Simulation summary

We ran rev-vdW-DF2 on CCHCHCHCCHCH2CO adsorbed on the Rh(111) surface and found that its net charge of the adsorbed species by Bader analysis is -0.88 e, its adsorption-induced work function change at a coverage of one adsorbate per 1.01 nm² is -0.94 eV and its highest harmonic vibrational frequency of the adsorbate is 3065 1/cm.
When a surface Ru atom (bonded to 2 H and 9 Ru, and to N of the adsorbate; 0.1 Å above the adsorbate-free surface's top heavy atom; one of 3 alike) beside adsorbed atomic N on Ru(0001), with a full layer of H in fcc hollows (coverage 0.99 per nm²) is calculated with r2SCAN on r2SCAN+rVV10 geometries (remark: at best metastable, as a reacted form is lower; a bond of the surface opens), the ground-state Bader charge of Ru is 0.34 e and the net Bader charge of the core-ionized ruthenium atom, core-hole charge included is -0.01 e.
We ran ωB97M-V/C-PCM//B3LYP-D4 on Si-O cleavage by aqueous HF/HCl in a Si(OSiH3)2(OH)-OSiH3 cluster representing SiO2 (3 extra explicit H2O, [preassociated etchant] = 1 M, associative mechanism) (remark: this method missed its lab check; the change with temperature is unreliable) and found that its log10 k (Eyring, per bond, k in s⁻¹, 80 °C, 1 M preassociated etchant) is 1.0.
When an O atom (in C2H7OSi; bonded to H and Si, and to Hf of the surface) of the adsorbed product of the step O-SiMe2(NMe2)* + H2O → O-SiMe2(OH)* + HNMe2 (earlier: SiMe2(NMe2)2 binds at O-H and loses NMe2 as HNMe2) on hydroxylated monoclinic HfO2(-111) surface (2.3 terminal OH/nm², 2.3 bridging OH/nm²) (coverage = 0.76/nm2) is calculated with r2SCAN on r2SCAN+rVV10 geometries (remark: the product may have lower forms), the ground-state Bader charge of O is -1.46 e, the net Bader charge of the core-ionized oxygen atom, core-hole charge included is -1.05 e and the number of electrons gained by the adsorbate on core-hole formation from Bader analysis, which overestimates the charge transfer is 0.19.